At the TASK level, an O vacancy near the interface of amorphous Al2O3 on ZnO(11-20) (5.6 Å into the ZnO from interface 2, at a site bonded to 4 Zn) (remark: one site in one model; the same calculation in HSE06 missed its lab check) shows a thermodynamic charge transition level ε(+2/0) referenced to the ZnO valence band maximum of 0.56 eV.